Computed values

a NiAs-type palladium monoantimonide(10-10) slab was studied in RPBE, where its adsorption energy of O by RPBE equals 1.54 eV, its adsorption energy of OOH by RPBE equals 3.85 eV and its adsorption energy of O less that of OOH by RPBE equals -2.30 eV. Within RPBE, a chalcopyrite zinc tin antimonide(110) slab (remark: relaxed again to a volume 13% larger than its try's) is found to have an adsorption energy of O by RPBE of 0.90 eV, an adsorption energy of CO by RPBE of -0.03 eV and an adsorption energy of O less that of CO by RPBE of 0.93 eV. Within RPBE, the (110) surface of Pd27Te5 (F-43m) is found to have an adsorption energy of O by RPBE of 1.39 eV, an adsorption energy of CO by RPBE of -1.66 eV and an adsorption energy of O less that of CO by RPBE of 3.05 eV. a hexagonal RbSnBi(21-30) slab (#186) was studied in RPBE (remark: relaxed again to a volume 12% larger than its try's), where its adsorption energy of O by RPBE equals 0.14 eV, its adsorption energy of CO by RPBE equals -0.13 eV and its adsorption energy of O less that of CO by RPBE equals 0.27 eV. a trigonal RhCu3H(0001) slab (#156) was studied in RPBE, where its adsorption energy of O by RPBE equals 0.67 eV, its adsorption energy of CH by RPBE equals 1.91 eV and its adsorption energy of O less that of CH by RPBE equals -1.24 eV. Within RPBE, an orthorhombic YAu3(001) slab (#59) is found to have an adsorption energy of O by RPBE of 0.73 eV, an adsorption energy of CO by RPBE of -0.45 eV and an adsorption energy of O less that of CO by RPBE of 1.18 eV. a monoclinic CsRbAg2PdTe3(001) slab (#11) was studied in RPBE (remark: relaxed again to a c axis 7% longer than its try's), where its adsorption energy of O by RPBE equals 1.47 eV. a hexagonal ThPt3(0001) slab (#194) was studied in RPBE, where its adsorption energy of O by RPBE equals 0.37 eV, its adsorption energy of CO by RPBE equals -1.07 eV and its adsorption energy of O less that of CO by RPBE equals 1.43 eV. The (310) surface of Fe2PN3 (Cmc21) was studied in RPBE, where its adsorption energy of O by RPBE equals -0.42 eV, its adsorption energy of CO by RPBE equals -0.90 eV and its adsorption energy of O less that of CO by RPBE equals 0.49 eV. The (112) surface of YbNi2As2 (P4/nmm) was studied in RPBE, where its adsorption energy of O by RPBE equals 0.09 eV, its adsorption energy of CO by RPBE equals -1.28 eV and its adsorption energy of O less that of CO by RPBE equals 1.37 eV. Within RPBE, the (001) surface of Pd2Cu8AgAu13 (Cmmm) (slab: large) is found to have an adsorption energy of O by RPBE of 2.37 eV, an adsorption energy of OOH by RPBE of 4.36 eV and an adsorption energy of O less that of OOH by RPBE of -1.99 eV. The (110) surface of MnAuHg (I4mm) (slab: large) was studied in RPBE, where its adsorption energy of O by RPBE equals 0.93 eV. Within RPBE, a hexagonal Ge2Nb7N6(0001) slab (#187) (slab: large) is found to have an adsorption energy of O by RPBE of 0.93 eV. a monoclinic Fe2Pd5Pt2(310) slab (#8) was studied in RPBE, where its adsorption energy of O by RPBE equals 0.45 eV. The (001) surface of MnPd4In (P21/m) was studied in RPBE, where its adsorption energy of O by RPBE equals 1.77 eV, its adsorption energy of CO by RPBE equals -0.87 eV and its adsorption energy of O less that of CO by RPBE equals 2.64 eV. The (010) surface of MgNiHg4 (Cmmm) (slab: large) was studied in RPBE (remark: relaxed again to a volume 10% larger than its try's), where its adsorption energy of O by RPBE equals 1.73 eV, its adsorption energy of OOH by RPBE equals 4.12 eV and its adsorption energy of O less that of OOH by RPBE equals -2.39 eV. Within RPBE, the (102) surface of Pt2Ga2Al (P-4c2) is found to have an adsorption energy of O by RPBE of -0.42 eV, an adsorption energy of CO by RPBE of -0.77 eV and an adsorption energy of O less that of CO by RPBE of 0.35 eV. Within RPBE, an orthorhombic MgCr2Pt9(021) slab (#65) is found to have an adsorption energy of O by RPBE of 0.36 eV, an adsorption energy of CO by RPBE of -1.50 eV and an adsorption energy of O less that of CO by RPBE of 1.86 eV. Within RPBE, the (001) surface plane of monoclinic FePd (iron palladium) (#10) (slab: large) is found to have an adsorption energy of O by RPBE of 0.94 eV. Within RPBE, a hexagonal Mo2Co3Si(0001) slab (#194) is found to have an adsorption energy of O by RPBE of -0.65 eV. a rhombohedral CrRhO3(01-12) slab (#148) was studied in RPBE, where its adsorption energy of O by RPBE equals 0.52 eV, its adsorption energy of CO by RPBE equals -1.83 eV and its adsorption energy of O less that of CO by RPBE equals 2.35 eV. The (111) surface of Tl2Rh2O7 (Fd-3m) (slab: large) was studied in RPBE, where its adsorption energy of O by RPBE equals 2.64 eV. a trigonal Cr3Nb9S16(0001) slab (#164) was studied in RPBE, where its adsorption energy of O by RPBE equals -2.53 eV, its adsorption energy of CO by RPBE equals -1.54 eV and its adsorption energy of O less that of CO by RPBE equals -0.99 eV. Within RPBE, the (001) surface of Mg2Cr8Pd9Pt4Cd (P4/mmm) is found to have an adsorption energy of O by RPBE of 0.10 eV, an adsorption energy of CO by RPBE of -1.07 eV and an adsorption energy of O less that of CO by RPBE of 1.16 eV. The (11-20) surface of Cu3O2 (R-3m) was studied in RPBE (remark: relaxed again to a c axis 8% longer than its try's), where its adsorption energy of O by RPBE equals 3.06 eV. Within RPBE, a tetragonal Ti4GaGe3Sb3Te(001) slab (#115) (slab: large) is found to have an adsorption energy of O by RPBE of 0.30 eV. a pyrite-type rhodium diselenide(100) slab (#205) (slab: large) was studied in RPBE, where its adsorption energy of O by RPBE equals 2.05 eV, its adsorption energy of OOH by RPBE equals 3.93 eV and its adsorption energy of O less that of OOH by RPBE equals -1.87 eV. Within RPBE, the (010) surface of SrLa4NiS4 (Cmcm) (slab: large) is found to have an adsorption energy of O by RPBE of 0.56 eV. The (100) surface plane of cubic Fe3Si (triiron silicide) (#223) was studied in RPBE, where its adsorption energy of O by RPBE equals -0.54 eV, its adsorption energy of C by RPBE equals 2.05 eV and its adsorption energy of C less that of O by RPBE equals 2.59 eV. Within RPBE, a cubic Co3Pt(111) slab (#221) (slab: large) is found to have an adsorption energy of O by RPBE of 0.12 eV. Within RPBE, a trigonal BiPdTe(0001) slab (#156) (remark: relaxed again to a volume 10% larger than its try's) is found to have an adsorption energy of O by RPBE of 1.36 eV, an adsorption energy of OH by RPBE of 0.49 eV and an adsorption energy of O less that of OH by RPBE of 0.86 eV. an orthorhombic TaZnGaAl(111) slab (#47) was studied in RPBE, where its adsorption energy of O by RPBE equals -0.98 eV, its adsorption energy of H2O by RPBE equals -0.25 eV and its adsorption energy of O less that of H2O by RPBE equals -0.73 eV.